1. H-covered 4H-SiC(000-1) face (H:C = 1:1 in the top layer) after 6.1 H per nm² are replaced by F, removal of one surface atom as SiF(g), 0.98 nm² surface cell: r2SCAN+rVV10 (remark: not checked against measurements; a rebuilt layer, which a real surface needn't reach; an upper bound; on the hexagonally stacked one of this polytype's two terraces) lowest removal energy found among the sites, with any ligands supplied by the surface 8.91 eV
2. bromine adatom on a free-standing trigonal-prismatic (2H) MoSe2 monolayer: rev-vdW-DF2 (remark: not checked against measurements) ΔEf (q = 0, solid Br reference) 0.59 eV
3. F-terminated monoclinic HfO2(001) (7.6 bridging F/nm²), Cl atom (in Cl3Si; bonded to Si; one of 2 alike) of reacted SiCl4 (split into Cl3Si (on Hf and O) and Cl (on Hf)), at a coverage of 0.95/nm²: r2SCAN ΔSCF on r2SCAN+rVV10 geometries (remark: not checked against measurements; one of several forms of this termination; the surface is metastable, as it has a lower form; other products may be lower) Cl 2p3/2 core-electron binding energy shift (ΔCEBE) relative to Cl bound to Si in an isolated SiCl4 molecule -1.10 eV, Cl 2p3/2 BE shift, initial-state part (reference: Cl bonded to Si in gas-phase SiCl4) -0.06 eV, electronic relaxation part of the chlorine 2p3/2 XPS shift, referenced to Cl attached to Si in SiCl4 vapour -1.04 eV
4. the reaction Hf(NH)F4* → Hf(HF)NF3* on Hf/N-terminated HfN(100): harmonic transition-state theory on RPBE//rev-vdW-DF2 (remark: no saddle, and the path may rise further) log10(k1/s⁻¹), forward step, T = 200 °C -21.1, log10(k1/s⁻¹), forward step, T = 300 °C -14.9, log10(k1/s⁻¹), forward step, T = 400 °C -10.5, decadic logarithm of the backward rate coefficient in s⁻¹ at 300 °C 9.1
5. 2H-WS2 (P63/mmc) with a substitutional Tc_W density of 7.7×10²⁰ cm⁻³ (4.17% of the W sublattice), bulk layered host, neutral dopants in periodic supercell geometry, lattice held at undoped r2SCAN+rVV10 values, site sym. mm2, w/o SOC: TASK on r2SCAN+rVV10 geometries (remark: not checked against measurements; another form is close in energy, and other methods may prefer it) band centre of the lowest spin-majority Tc d band within the conduction band, measured from the valence band maximum 1.42 eV, bottom of the lowest Tc d level in the majority-spin channel of the conduction band, relative to the valence band maximum 1.19 eV, lowest majority-spin Tc d CB resonance, upper edge above Ev 1.52 eV, occupation of the lowest majority-spin Tc d state in the CB 0.0 %, percentage of the lowest majority-spin Tc d level in the conduction band residing on Tc 30 %
6. Zr_Co in CoSi2(110) (top surface layer, Co/Si-terminated), Zr does not stay on-site when relaxed: RPBE on rescaled rev-vdW-DF2 geometries (remark: the same calculation in rev-vdW-DF2 missed its lab check on pure metals) formation energy of substitutional Zr on the Co site, referenced to solid Zr and ferromagnetic solid Co 0.11 eV, impurity segregation energy, E(this site) − E(same site type 3.8 Å deep) -1.87 eV
7. Mn replacing Ni at the coincidence heterointerface of NiAl(110) and the Ta-terminated (0001) face of WC-prototype TaN, Γ = 1/1.51 atoms/nm², 13:20 interface supercell, twisted by 16.1°, TaN lattice strained 1.5% and -0.6%: RPBE (remark: the same calculation in r2SCAN missed its lab check; an idealized interface, with no sites tried inside the TaN; the conductor would break within itself first) effect of solute on work of separation, per solute atom, Rice-Wang (positive = cohesion-enhancing, negative = embrittling), NiAl-side fracture surface carrying the solute 0.22 eV
8. α-Al2O3, defect pair of a Cl-on-O substitution and a C-on-Al substitution (Cl_O–C_Al), charge 0, C1 symmetry, local vibrational mode: the highest of 2: r²SCAN kinetic energy distribution (KED) fraction for the C atom in the defect 0.64, normalized kinetic energy distribution (KED) weight in the mode for a neighboring O atom 1.38 Å away from the defect's C 0.24, normalized kinetic energy distribution (KED) weight in the mode for a neighboring O atom 1.41 Å away from the defect's C 0.07, angle of the mode eigenvector to the crystallographic c axis at the defect's carbon atom 43 degrees
9. rupture of the Si–N linkage of Si(NHSiH3)(NH2)2-NHSiH3, a molecular model of silicon nitride, by HF together with HCl in aqueous medium, associative reaction path, 1 M etchant as a preformed complex, 3 added explicit waters: ωB97M-V/C-PCM//B3LYP-D4 (remark: this method missed its lab check; probably overstates the barrier, as another protonated group would leave first; ωB97M-V's Si-N barriers are far below those from measured etch rates) Δ‡G at 25 °C (greatest increase from the reactants or any preceding local minimum) 52.7 kJ mol⁻¹, log10 k (Eyring, per bond, k in s⁻¹, 25 °C, 1 M preassociated etchant) 3.6
10. reaction Ir(MeCp)(chd)(g) + 41/3 O2(g) → Ir(s) + 12 CO2(g) + 25/6 H2(g) + 10/3 H2O(g), chd: 1,3-cyclohexadiene: CCSD(T) with measured sublimation enthalpies ΔH_298K for the reaction -59.00 eV
11. C on Si's site near the interface of nitrided SiO2 on the polar faces of 4H-SiC, in amorphous SiO2, 5.6 Å from interface 2 (nitrided SiO2 on C-face 4H-SiC(000-1)), site bonded to 4 O: TASK (remark: one site in one model; shallow levels aren't counted) energetically favoured defect charge q throughout the energy gap of 4H-SiC 0.00 e
12. corundum-type Ga2O3, Be-on-Ga substitution (Be_Ga): HSE06 (remark: the carriers may be the host's own; a charge may not be stable; a further charge may be stable; not checked against measurements) highest stable charge state 3 e